DFT results

PET-OMAD-S (machine-learned potential) run on ordered In0.5Al0.5P0.5Sb0.5 (P3m1, No. 156), under biaxial strain of +1.5% in the (11-20) plane finished: strain energy = 3.955 meV atom⁻¹, average in-plane normal stress (+ tensile, − compressive) = 1.581 GPa
GGA-PBEsol run on Cs3CdCl5 (I4/mcm, No. 140) finished: GH = 6.98 GPa, isotropic Young's modulus in the Voigt–Reuss–Hill (VRH) scheme = 17.68 GPa, C11 = 18.34 GPa, C12 = 7.59 GPa, C13 = 10.46 GPa
GGA-PBEsol run on CaPbTi2O6 (P4mm, No. 99), uniaxial strain ε = +1.5% along [110] (remark: doubtful) finished: average electron effective mass = 0.87 m0
PET-OMAD-S+D3(BJ) (machine-learned potential) run on Al2PAs (R3m) finished: softest optical mode frequency at q = 0 (negative if unstable) = 75.35 cm⁻¹